1. CaIr2Si (space group I41/amd), Pb substituting for Si, 1 in 8: r2SCAN+SOC density of states within about 0.4 eV of the Fermi energy 0.434 states/eV per atom
2. YTaN2 (space group P63/mmc), La substituting for Y, 1 in 8: PBEsol+SOC density of states within about 0.4 eV of the Fermi energy 0.068 states/eV per atom
3. As3 Bi1 La6 Te2 (space group P-1, no. 2): DFT (PBEsol) density of states within about 0.4 eV of the Fermi energy 0.389 states/eV per atom
4. Al9 Mo1 Pt1 W1 (space group P312, no. 149), tin-for-aluminum substitution (Sn_Al) (site 4 of 4), substituted fraction x = 1/27: BEEF-vdW density of states within about 0.4 eV of the Fermi energy 0.448 states/eV per atom
5. Pt5 Rh1 (space group P4/mmm, no. 123), palladium-for-platinum substitution (Pd_Pt) (site 3 of 3), substituted fraction x = 1/45: rev-vdW-DF2 density of states within about 0.4 eV of the Fermi energy 1.518 states/eV per atom
6. Ga2 Mn1 Rh3 (space group P-3m1, no. 164), neutral manganese-on-rhodium antisite defect (Mn_Rh) (next to 6 Ga and 2 Mn), 36-site supercell: r2SCAN meta-GGA density of states within about 0.4 eV of the Fermi energy 0.244 states/eV per atom, near-EF spin polarization 13.72 %, net magnetic moment of the simulation cell (spin only) 30.79 Bohr magnetons, largest on-site spin moment 3.900 Bohr magnetons
7. Cu1 Mo1 Ti2 (space group Fm-3m, no. 225), neutral molybdenum-on-titanium antisite defect (Mo_Ti), 32-site supercell: r2SCAN meta-GGA density of states within about 0.4 eV of the Fermi energy 0.802 states/eV per atom
8. C2 Co1 La1 (space group Amm2, no. 38), rhodium-for-cobalt substitution (Rh_Co), substituted fraction x = 1/8: MGGAC density of states within about 0.4 eV of the Fermi energy 0.377 states/eV per atom
9. Ag1 Mg1 O6 Se2 (space group C2/m, no. 12): AM05 density of states within about 0.4 eV of the Fermi energy 0.221 states/eV per atom
10. A15 Cr3Ge, cobalt-for-germanium substitution (Co_Ge), substituted fraction x = 1/8: DFT-LDA density of states within about 0.4 eV of the Fermi energy 0.824 states/eV per atom
11. Nb3Mo (space group Fm-3m), Mn substituting for Mo, 1 in 8: HLE17 density of states within about 0.4 eV of the Fermi energy 1.102 states/eV per atom
12. Nb2Ni9Cu (space group P4/mmm), V substituting for Nb, 1 in 8: r2SCAN meta-GGA density of states within about 0.4 eV of the Fermi energy 0.704 states/eV per atom